Computed values

* Pd in Fm-3m, S trapped at a vacancy, vacancies in equilibrium, under 1 bar of S2, if no compound forms: PBEsol on rescaled r2SCAN geometries (remark: not checked against measurements; run without spin, though r2SCAN would give the crystal moments; beyond the dilute limit, so only a formal value) log10 of the solubility in S atoms per host atom (100 °C) 7.7, log10 of the solubility in S atoms per host atom (400 °C) 2.7, log10 of the solubility in S atoms per host atom (800 °C) 0.5
* NiAl in Pm-3m, interstitial S, under 1 bar of S2, if no compound forms: PBEsol on rescaled r2SCAN geometries (remark: not checked against measurements) log10 of the solubility in S atoms per host atom (100 °C) -44.6, log10 of the solubility in S atoms per host atom (400 °C) -26.5, log10 of the solubility in S atoms per host atom (800 °C) -18.1
* CoAl (cobalt aluminide) in #221, S in an interstitial position (S_i), under 1 bar of S2, if no compound forms: r2SCAN meta-GGA (remark: not checked against measurements; run without spin, though r2SCAN would give the crystal moments; the small cell strains the interstitial, raising its energy) log10 of the solubility in S atoms per host atom (100 °C) -78.2, log10 of the solubility in S atoms per host atom (400 °C) -45.4, log10 of the solubility in S atoms per host atom (800 °C) -30.1
* Ir (iridium) in #225, bound vacancy–sulfur pair, vacancies in equilibrium, under 1 bar of S2, if no compound forms: RPBE on rescaled r2SCAN geometries (remark: not checked against measurements) log10 of the solubility in S atoms per host atom (100 °C) -30.1, log10 of the solubility in S atoms per host atom (400 °C) -18.4, log10 of the solubility in S atoms per host atom (800 °C) -12.9